Within a mean-field microkinetic model on rev-vdW-DF2 (worse than guessing on published processes), thermal ALD of Ru on Ru(0001) from Ru(cymene)(chd), then O2, then CH3OH (doses: 10 Pa for 2 s then 100 Pa for 10 s then 100 Pa for 10 s, with 5 s purges, chd: 1,3-cyclohexadiene, cymene: p-cymene) (remark: this model missed its lab check; the model has no sink for the precursor's carbon, so any that stays limits growth; self-limited growth) is found to have a net Ru growth per cycle (200 °C) of 1.2 atoms/nm², a net Ru growth per cycle (300 °C) of 1.6 atoms/nm² and a net Ru growth per cycle (400 °C) of 0.74 atoms/nm².